Simulation summary

vacancy on an O site with N incorporated, near the interface of SiO2 on Si(001) (structure model 3), 1.8 angstroms inside the SiO2 (amorphous) from interface 1 / HSE06 (remark: one site in one model; includes a wider rearrangement of the stack; its depth differs with its charge; not checked against measurements) / energy gained on binding a free nitrogen atom when the Fermi level lies at the valence band maximum of silicon: 7.02 eV / Eb vs. free N atom (EF = EC of Si, positive if bound): 6.58 eV
an O vacancy with added N near the interface of Al2O3 on GaN(0001), 1.1 Å into the amorphous Al2O3 from interface 2, the N face, (000-1), of GaN against Al2O3 / HSE06 (remark: one site in one model; a nearby site is lower; a lower state of another sort isn't counted; a lower structure may be missing; not checked against measurements) / binding energy with respect to free atomic nitrogen (positive if favorable) for a Fermi level at the GaN valence band edge: 3.93 eV
N-containing As vacancy near the interface of Al2O3 on an Ga-terminated GaAs(001) surface, 1.7 Å beneath interface 1 in GaAs, upper cation-terminated (001) GaAs–Al2O3 interface / r²SCAN (remark: one site in one model; the defect moves or rebonds away from this site; not checked against measurements) / energy gain on capture of a neutral N atom from vacuum (Fermi level at the GaAs conduction-band minimum, positive if exothermic): 5.48 eV